{"compound": "CoCrP2", "space_group": "#26", "system": "(010) surface plane, 11.5 Å slab", "method": "DFT (r2SCAN)", "magnetic moment [μ_B/atom]": 0.5}
{"compound": "PdFeTe2", "space_group": "P-3m1", "system": "(10-10) surface, 10.3 Å film", "method": "DFT (PBEsol)", "magnetic moment [μ_B/atom]": 0.4}